Ar at the Σ11 (332)[1-10] symmetric tilt grain boundary in bcc Mo, substituting for Mo 0.5 Å from the boundary plane, one solute atom per 0.93 nm²; DFT (r2SCAN) (remark: this method missed its lab check); solute binding energy relative to a substitutional site in bulk Mo, negative if bound -1.16 eV